Mg3 Pb1 S1 Se2 Te1 (Cm, No. 8) by r²SCAN → density ρ 4.269 g cm⁻³, avg. NN distance rNN 2.595 Å, cell parameter a 8.426 Å, b lattice parameter 8.855 Å, cell length c 6.284 Å, angle β between the conventional lattice vectors a and c 97.28 °